Calculated properties

trigonal SnPt3S4Se4 (space group P3m1), neutral vacant Se site (site 2 of 4), relative to the pure elements, supercell of 36 atoms / r²SCAN+D3(BJ) / E_form 2.03 eV
Cd4Zn2S5Te (space group P3m1), neutral Zn vacancy (next to 4 S), 36-atom cell, from the pure elements / PET-OMat-S (machine-learned potential) / E_form 3.33 eV
triclinic Sr2Ca3Zn2 (space group P-1), neutral Sr on the Ca site (3-fold site), relative to the pure elements, supercell of 35 atoms / PBEsol / E_form 0.12 eV
orthorhombic FrTl2F7 (space group Cmmm), neutral F interstitial, relative to the pure elements, supercell of 30 atoms / PBEsol / E_form 0.86 eV
triclinic ordered In1.5Al1.5N2P (space group P1), neutral vacant Al site (site 2 of 3), relative to the pure elements, supercell of 24 atoms / LDA (remark: doubtful: it includes the strain energy of another functional's geometry) / E_form 3.44 eV
monoclinic MgCd2Sn2Se5 (space group Cm), neutral vacant Se site (next to 3 Cd and 3 Mg), relative to the pure elements, supercell of 30 atoms / HSE06 (remark: doubtful: it includes the strain energy of another functional's geometry) / E_form 2.68 eV
Y2Ni4Ge3Si (space group P-4m2), neutral Ge-on-Ni antisite (site 1 of 3), 30-atom cell, from the pure elements / r²SCAN / E_form 0.90 eV
TaCuGe2 (space group P4/nmm), neutral Ge-on-Cu antisite, 32-atom cell, from the pure elements / PET-MAD-S 1.6 (machine-learned potential) / E_form 1.79 eV
tetragonal MgMnPd14 (space group P4/mmm), neutral vacant Pd site (site 1 of 5), relative to the pure elements, supercell of 32 atoms / PBEsol / E_form 1.55 eV
tetragonal Zr2NbPt9 (space group P4/mmm), neutral Nb on the Pt site (site 2 of 4), relative to the pure elements, supercell of 24 atoms / LDA (remark: doubtful: it includes the strain energy of another functional's geometry) / E_form 1.18 eV
tetragonal Si9C (space group I-4), neutral F at an interstitial site, supercell size: 30 atoms, chemical potential limit: Si-rich / PBEsol / E_form -1.65 eV
monoclinic YScGe2O7 (space group C2), neutral vacant O site (site 2 of 4), relative to the pure elements, supercell of 33 atoms / PBEsol / E_form 3.98 eV
triclinic MgCoZn11 (space group P-1), neutral vacant Zn site (next to 1 Co, 2 Mg and 9 Zn), relative to the pure elements, supercell of 26 atoms / MACE-MPA-0 (machine-learned potential) / E_form 0.43 eV
cubic lithium orthotantalate (space group I-43m), neutral vacant O site (next to 3 Li and 3 Ta), relative to the pure elements, supercell of 32 atoms / LAK (remark: doubtful: it includes the strain energy of another functional's geometry) / E_form 6.29 eV
Mg3Zn3S2Te4 (space group Cm), neutral S vacancy (next to 1 Mg and 3 Zn), 36-atom cell, from the pure elements / r²SCAN+rVV10+SOC (remark: doubtful: it includes the strain energy of another functional's geometry) / E_form 4.05 eV
trigonal ordered CdS0.125Se0.875 (space group P3m1), neutral vacant Cd site (site 6 of 8), relative to the pure elements, supercell of 48 atoms / LDA (remark: doubtful: it includes the strain energy of another functional's geometry) / E_form 3.57 eV
tetragonal FrLiMgTe2 (space group I-4m2), neutral vacant Mg site, relative to the pure elements, supercell of 25 atoms / revTPSS (remark: doubtful: it includes the strain energy of another functional's geometry) / E_form 3.97 eV
MgLa14Bi (space group P4/mmm), neutral Mg-on-La antisite (site 5 of 5), 32-atom cell, from the pure elements / rMS-RPBEl (remark: doubtful: it includes the strain energy of another functional's geometry) / E_form 0.09 eV
SnCo3Ge2 (space group P6/mmm), neutral Ge vacancy, 36-atom cell, from the pure elements / r²SCAN / E_form 2.83 eV
trigonal Ga2BP3 (space group P3m1), neutral vacant P site (next to 1 B), relative to the pure elements, supercell of 24 atoms / WC (remark: doubtful: it includes the strain energy of another functional's geometry) / E_form 2.81 eV
orthorhombic UNi2Al3 (space group Cmmm), neutral Ni on the U site, relative to the pure elements, supercell of 36 atoms / BEEF-vdW (remark: doubtful: it includes the strain energy of another functional's geometry) / E_form 2.80 eV
monoclinic PtSeTe (space group P2_1/m), neutral Pt on the Se site, relative to the pure elements, supercell of 24 atoms / PBEsol / E_form 0.98 eV
tetragonal Cr2Ti2NbN5 (space group I4mm), neutral vacant Cr site (site 2 of 2), relative to the pure elements, supercell of 50 atoms / SevenNet-l3i5 (machine-learned potential) (remark: not the ground state) / E_form 0.81 eV
tetragonal NbWMo2Si8 (space group I4/mmm), neutral W on the Mo site, relative to the pure elements, supercell of 24 atoms / MS2 (remark: doubtful: it includes the strain energy of another functional's geometry) / E_form 0.42 eV
Y2Fe2CSi2 (space group C2/m), neutral Y-on-Fe antisite, 28-atom cell, from the pure elements / r²SCAN / E_form 3.76 eV
tetragonal CaAu2Ge2 (space group I4/mmm), neutral H at an interstitial site, relative to the pure elements, supercell of 25 atoms / PBEsol / E_form 0.57 eV
orthorhombic Cs2TiSb2 (space group Ibam), neutral vacant Sb site, relative to the pure elements, supercell of 30 atoms / r²SCAN / E_form 2.74 eV
tetragonal Rb5AuO2Po (space group P4/mmm), neutral vacant Po site, relative to the pure elements, supercell of 36 atoms / r²SCAN+D3(BJ) / E_form 3.93 eV
trigonal barium bromide (space group P31m), neutral H at an interstitial site, supercell size: 27 atoms, chemical potential limit: Br-rich / vdW-DF-C09 (remark: doubtful: it includes the strain energy of another functional's geometry) / E_form 1.95 eV
In2GaAl2As5 (space group Imm2), neutral Li interstitial, 30-atom cell, from the pure elements / HSE06 (remark: doubtful: it includes the strain energy of another functional's geometry) / E_form 0.63 eV
Li5NbO5 (space group C2/c), neutral O vacancy (site 3 of 3), 44-atom cell, from the pure elements / HSE06 (remark: doubtful: it includes the strain energy of another functional's geometry) / E_form 6.27 eV
monoclinic ordered MgSn0.5Si0.5N2 (space group P2_1), neutral vacant N site (site 1 of 4), relative to the pure elements, supercell of 32 atoms / HSE06 / E_form 2.31 eV